| formula | symmetry | system | method | remark | result |
|---|---|---|---|---|---|
| PtNiGeSi | Pmc21 | (010) surface, 11.8 Å film | PW91 | - | mean density of states in a window of roughly ±0.2 eV centred on E<sub>F</sub> 0.487 states/eV per atom |
| B82-Zr2Al | P63/mmc | (11-20) surface, 4.9 Å film | DFT (PBE) | doubtful: it includes the strain energy of another functional's geometry | surface energy γ 1.75 J m-2 |
| HfZrN | Pmn2<sub>1</sub>, No. 31 | - | PET-OMAD-S (machine-learned potential) | doubtful: the cell is unstable against strain in DFT | bulk modulus K 176 GPa |
| ordered Hf<sub>0.5</sub>Zr<sub>0.5</sub>N | P-6m2, No. 187 | (11-20) facet, 6.3 Å film | revPBE | - | mean density of states in a window of roughly ±0.2 eV centred on E<sub>F</sub> 0.559 states/eV per atom |
| 2H-MoTe<sub>2</sub> | - | nanosheet, 2 layers | DFT (PBEsol) | doubtful | directionally averaged hole effective mass (harmonic mean) 6.438 m₀ |
| Cu<sub>3</sub>Cd<sub>3</sub>P<sub>4</sub> | P-43m, No. 215 | - | DFT (PBEsol) | - | mean density of states in a window of roughly ±0.4 eV centred on E<sub>F</sub> 0.458 states/eV per atom |
| RbBiO<sub>2</sub> | C2/c, No. 15 | (001) facet, 10.1 Å film | DFT (PBEsol) | - | EA 2.31 eV |
| LiSbO<sub>2</sub> | P4mm, No. 99 | nanosheet, 4 layers | DFT-LDA | doubtful | work function Φ 5.16 eV |
| TiCuAl<sub>4</sub> | I-4m2, No. 119 | neutral titanium vacancy (VTi), 24-atom cell, from the pure elements | PET-OMat-S (machine-learned potential) | - | formation energy E<sub>f</sub> 1.59 eV |
| ordered Sc<sub>0.375</sub>Ga<sub>0.25</sub>Al<sub>0.375</sub>N | Pm, No. 6 | - | PET-OMat-S (machine-learned potential) | - | formation energy per atom -1.26 eV atom⁻¹ |
| NiCuSb<sub>2</sub> | P-3m1, No. 164 | (10-10) facet, 14.0 Å film | DFT (PBEsol) | - | mean density of states in a window of roughly ±0.2 eV centred on E<sub>F</sub> 0.432 states/eV per atom |
| FePtNi<sub>2</sub> | Pmmm, No. 47 | (110) facet, 8.4 Å film | DFT-LDA | - | work function Φ 5.39 eV |
| MoP | P-6m2 | (11-20) surface, 4.9 Å film | DFT (PBEsol) | doubtful: it includes the strain energy of another functional's geometry | surface energy γ 2.49 J m-2 |
| ordered YSc<sub>0.5</sub>Al<sub>0.5</sub>N<sub>2</sub> | R3m, No. 160 | (11-20) facet, 4.9 Å film | DFT (PBE) | - | EA 2.90 eV |
| ZrSnS<sub>4</sub> | P2/m, No. 10 | nanosheet, 3 layers | DFT-LDA | - | EA 6.65 eV |
| alpha-NaHg | - | (001) facet, 10.7 Å film | r2SCAN meta-GGA | - | mean density of states in a window of roughly ±0.2 eV centred on E<sub>F</sub> 0.382 states/eV per atom |